Calculated properties

formula & space group & system & theory & relative contribution of one type of magnetic ion to the states at the poorer band edge (DMFT) [%] \\
\hline
Na1 O2 V1 & #166 & double counting: following, bands: pbesol, kelvin: 600 & PBEsol+DMFT at 600 K & 86 \\